DFT results

LaNi2In2 [C2/m, monoclinic] by phonons alone in r2SCAN, at 300 K → r2SCAN electron mean free path at 300 K 6.5 nm
(100)-oriented Cu4AgSn surface [F-43m, cubic] by r2SCAN → vacuum work function 4.38 eV
LaCdAsO [P4/nmm, tetragonal], carriers: electrons by HSE06 with spin-orbit coupling where it matters, at 300 K → n-type DOS effective mass md* at the HSE06 level 0.45 m0
Sr2OTe [P4/nmm, tetragonal] by HSE06 → calculated Eg 2.80 eV